Simulation summary

* K3In2Br5 (I4/mmm, tetragonal): OFR2 calculated minimum direct band gap 2.016 eV
* ordered Sn0.375Ge0.25Si0.375 (P3m1, trigonal), neutral V(Ge) center (next to 4 Si), supercell of 32 atoms: r2SCAN calculated gap between the highest occupied and lowest unoccupied levels 0.000 eV
* Rh2Au3Zn4 (P-3m1, trigonal), neutral V(Au) center (next to 3 Au, 4 Rh and 7 Zn), supercell of 36 atoms: PBEsol density of electronic states g(E) within roughly 0.4 eV on either side of the Fermi level 0.279 states/eV per atom
* Zr3In2Al (P4/mmm), (110) surface, 6.5 Å film: r2SCAN γ_surf 1.44 J/m²